First-principles data

We ran B3LYP on a neutral vacancy on the Se sublattice (site 6 of 6) in Sn₃GeS₂Se₆ (P3m1, #156) (36-atom cell) and found that its calculated widest gap near the Fermi level is 1.526 eV and its calculated gap between filled and empty levels is 1.526 eV.
We ran HSE06 on TaNi₃ (P6₃/mmc, #194) and found that its calculated band gap is 0.00 eV.
When a Bi-for-Te substitution in Pb₄S₂SeTe (Pmm2, #25) (1 in 4) is calculated with HSE06, the calculated gap between filled and empty levels is 0.000 eV.
We ran SG4 on Ga₅Al₃As₄Sb₄ (Cm, #8) and found that its calculated gap between filled and empty levels is 0.030 eV.
When a neutral Ga vacancy (5-fold site) in La2Pt4Ga3Si (C222) (30-atom cell, from the pure elements) is calculated with r2SCAN+SOC (remark: doubtful: it includes the strain energy of another functional's geometry), the formation energy is 2.20 eV.
When a Zn-for-Al substitution (site 2 of 2) in TaCo₄Al₃ (I4/mmm, #139) (1 in 12) is calculated with LDA (remark: doubtful: it includes the strain energy of another functional's geometry), the substitution energy is 0.99 eV.
We ran PBEsol on an As-for-N substitution (site 2 of 2) in Nb₆CN₂ (P312, #149) (1 in 6) and found that its density of states within about 0.4 eV of the Fermi level is 0.419 states/eV per atom.
We ran optB88-vdW on a (100)-oriented surface of orthorhombic AgInSe₂ (11.0 Å film) (remark: doubtful: it includes the strain energy of another functional's geometry) and found that its surface energy is 0.40 J/m².